When HBr on H-covered GaN(0001) where H occupies 3/4 of the top-layer Ga atoms (molecular adsorption, coverage 0.95 nm⁻²) is calculated with HSE06-D3//r2SCAN+rVV10 (remark: not checked against measurements; the slab has an unscreened polarization field; at best metastable, as a reacted form is lower in r2SCAN+rVV10), the binding energy to the surface (negative if bound) is -0.21 eV.

When Ge-doped MgZnO$_{2}$ (Pmc2₁), 6.25% Ge_Mg, 1.3×10²¹ cm⁻³ (ordered-alloy model without spin-orbit coupling, periodic arrangement of neutral dopant atoms, undoped bulk r2SCAN cell dimensions) is calculated with TASK on r2SCAN geometries (remark: not checked against measurements), the CB group velocity divided by that of the pristine host, corrected for supercell folding and taken at the level one electron per impurity atom would reach is 0.86, the unfolded conduction band (CB) weight at the Fermi level for an electron density equal to the dopant density is 79 %, the Ge character of the conduction band at the Fermi level corresponding to one electron per dopant is 4.8 % and the projected weight of the undoped conduction band on the atom to be replaced, at the level one electron per dopant would reach is 0.5 %.

We ran r2SCAN+rVV10 on perovskite GdScO3 ((110) film at -2% biaxial strain, space group Pnma) (remark: not checked against measurements) and found that its effective coordination number of Sc is 6, its max. Sc displacement from ideal site is 0.00 angstrom and its max. O displacement from ideal site is 0.75 angstrom.

When the F–F complex (FO–FO) in θ-aluminum(III) oxide [C2/m, monoclinic] (charge +1, spin 1/2, on the O site with 3 Al at a mean 1.83 Å and the O site with 3 Al at a mean 1.79 Å, about C1 symmetry, nucleus: O with 4 Al at 1.79 to 2.00 Å, 3.27 Å from the atom with the most spin) is calculated with PBEsol on HSE06 geometries (remark: this charge is never the stable one), the ¹⁷O isotropic hyperfine coupling constant is -48.3 MHz, the axial component of the ¹⁷O hyperfine tensor, (A∥ − A$_{iso}$)/2 is -5.03 MHz, the ¹⁷O quadrupole coupling constant is -0.99 MHz and the Voronoi spin population of the atom is 0.042 electrons.